Simulation summary

Q: What does LAK on r2SCAN geometries give for an O atom (bonded to 4 In; 2.52 Å from the defect) at interstitial H (charge -1; as H on metal; nearest metals In at 2.0 Å, In at 2.0 Å, In at 2.7 Å, In at 3.1 Å and In at 3.2 Å) in amorphous indium zinc oxide with an atomic In:Zn ratio of 5:1 (remark: such values missed their lab check; a learned potential made the glass; usually not the lowest form at this charge; includes a lasting rearrangement of the glass)?
A: The ¹⁷O quadrupole coupling C_Q (eQV_zz/h) is -2.19 MHz.

Q: What does r2SCAN-D4//ωB97X-D3(BJ) give for the gas-phase dissociation n-C6H14 → CH3CH2CH2CH2CH2 + CH3 (parent molecule: hexane) (remark: not checked against measurements)?
A: The bond dissociation energy at 0 K is 3.40 eV.